Simulation summary

Calculations on the titanium copper sulfide TiCu3S4 (space group No. 215) with r2SCAN yield a cell parameter a of 5.445 angstrom, a crystal density of 3.773 g/cm³ and a mean nearest-neighbour (NN) spacing of 2.290 angstrom.
Calculations on MgCdSeTe (space group No. 24) with r2SCAN yield a cell parameter a of 6.272 angstrom, a b lattice parameter of 6.277 angstrom, a unit-cell parameter c of 12.52 angstrom, a crystal density of 4.625 g/cm³ and a mean nearest-neighbour (NN) spacing of 2.663 angstrom.
With r2SCAN, we obtain for the cesium rubidium copper phosphide Cs3RbCu2P2 (space group No. 6) (biaxial ε_∥ = -2.4%, (100) plane) a cell parameter a of 6.499 angstrom, a b lattice parameter of 6.093 angstrom, a unit-cell parameter c of 6.836 angstrom, a crystal density of 4.403 g/cm³, a mean nearest-neighbour (NN) spacing of 2.895 angstrom and a distance from rubidium to the closest atom in its first coordination shell of 3.512 angstrom.
Calculations on TaMoIrPt (space group Pmmm) with r2SCAN yield a cell parameter a of 3.922 angstrom, a b lattice parameter of 3.930 angstrom, a unit-cell parameter c of 3.997 angstrom, a crystal density of 17.90 g/cm³ and a mean nearest-neighbour (NN) spacing of 2.776 angstrom.